Computed values

Task: estimate the r2SCAN+rVV10 result for the (100) surface plane of Fr4SnTe4 (francium tin telluride) in I-42m.
Answer: surface energy per unit area 0.3 J m-2

Task: estimate the r2SCAN+rVV10 result for the (20-23) surface of Sc4Zr5S9 in P-6m2.
Answer: surface energy per unit area 1.6 J m-2

Task: estimate the r²SCAN result for the (023) surface plane of Ti4BN2 in Cmcm.
Answer: surface energy per unit area 2.4 J m-2

Task: estimate the r²SCAN result for the (11-20) surface of BeNi3O4 in R3m.
Answer: surface energy per unit area 1.5 J m-2

Q: What does r²SCAN give for the (10-12) surface plane of Hf4Ta2ReC3N2 in P63/mmc?
A: The surface energy per unit area is 2.8 J m-2.

Q: What does r²SCAN give for the (120) surface plane of Ti4MnIn2Ga intermetallic in Pmmm?
A: The surface energy per unit area is 1.6 J m-2.

Task: estimate the r2SCAN+rVV10 result for the (110) surface plane of Pb3InSe3Br in Pm-3m.
Answer: surface energy per unit area 0.3 J m-2

Q: What does r²SCAN give for the (221) surface plane of PaOs3B (protactinium osmium boride) in Pm-3m?
A: The surface energy per unit area is 2.8 J m-2.

Q: What does PBEsol give for the (211) surface plane of CaNiPd2 intermetallic in P4/mmm (remark: perhaps lowered by a distortion)?
A: The surface energy per unit area is 1.1 J m-2.

Task: estimate the r²SCAN result for the (311) surface plane of ScCuGe (scandium copper germanide) in F-43m.
Answer: surface energy per unit area 1.8 J m-2

Task: estimate the PBEsol result for the (112) surface plane of LaCo9Si4 (lanthanum cobalt silicide) in I4/mcm.
Answer: surface energy per unit area 2.5 J m-2

Q: What does r²SCAN give for the (10-13) surface plane of Ti2Cu3Al intermetallic in P63/mmc?
A: The surface energy per unit area is 2.0 J m-2.

Q: What does r²SCAN give for the (11-20) surface plane of β-Si3N4 (terminated at a different atomic plane)?
A: The surface energy per unit area is 3.5 J m-2.
Measurements on Si3N4 (phase not stated) find a mean surface energy of 1.8 J/m² (powder, clean, not oxidised).

Q: What does r²SCAN give for the (132) surface of MnCu2 in Cmme?
A: The surface energy per unit area is 1.6 J m-2.

Task: estimate the r²SCAN result for the (103) surface plane of Nb2V5CrBeB4 in P4/mcc (NM calculation).
Answer: surface energy per unit area 3.2 J m-2

Task: estimate the r2SCAN+U+rVV10 result for the (112) surface plane of Cs4MnCl6 (cesium manganese chloride) in P4/mnc.
Answer: surface energy per unit area 0.3 J m-2